DFT results

regular Si-Si bond with added H and F near the interface of SiO2 on Si(001) (model 2), 1.9 Å into the Si from interface 1
functional: r2SCAN meta-GGA
remark: one site in one model; not checked against measurements
passivation energy relative to molecular H₂ and F₂, EF at Si mid-gap, negative when exothermic: -4.22 eV
passivation reaction energy (negative if exothermic) from HF (Fermi level at mid-gap of Si): -1.41 eV